compound	space group	system	functional	result
MnIrCoAl	F-43m	(110) surface, 10.3 Å film	DFT-HSE06	D(E) averaged from about 0.2 eV below to about 0.2 eV above EF 0.292 states/eV per atom; spin polarisation of the electronic states near the Fermi level 1.79 %; largest local magnetic moment (spin contribution) 4.138 μB
TiCu3Al2	P63/mmc	-	r2SCAN+rVV10	enthalpy of formation -0.28 eV atom⁻¹